Formula & Case & Method & Remark & Result \\
\hline
unsupported 8-cation-layer (101) slab cleaved from ferroelectric o-Hf0.5Zr0.5O2 (Pca21) & polar axis c, Hf and Zr in alternate planes, with 3 HF taken up on each face per 37 Å² cell & one-shot HSE06 on r²SCAN+rVV10 orbitals and geometries & not checked against measurements; it may have no barrier to the lower form; sensitive to the arrangement of H; only metastable; the k-mesh can miss a band edge & ionization potential E_vac − E_VBM at the positively polarized surface 6.18 eV; ionisation energy I of the surface with negative bound charge 8.67 eV; EA (positive polar face) 1.56 eV; electron affinity (negative polarization face) 4.04 eV; calculated bandgap (counting any surface states) 4.62 eV \\
a free-standing (112) film of 8 cation layers cut from tetragonal (P42/nmc) HfO2 & indexed on a 3.6 × 3.6 × 5.2 Å cell, with 1 × (3 O replaced by 2 N) on each face per 36 Å² cell & one-shot HSE06 on r²SCAN+rVV10 orbitals and geometries & not checked against measurements; it may have no barrier to the lower form; only metastable; the k-mesh can miss a band edge & ionisation energy I (mean of top and bottom faces) 6.09 eV; mean electron affinity of the two faces 1.38 eV \\
a free-standing (110) film of 6 cation layers cut from tetragonal (P42/nmc) ZrO2 & indexed on a 3.6 × 3.6 × 5.2 Å cell, with 1 HCl taken up on each face per 26 Å² cell & HSE06 on r²SCAN+rVV10 geometries & this method missed its lab check; it may have no barrier to the lower form; sensitive to the arrangement of H; only metastable; the k-mesh can miss a band edge & ionisation energy I from bulk Ev at the face with higher E_vac 8.64 eV; IE from the bulk valence band edge (lower-E_vac face) 8.50 eV \\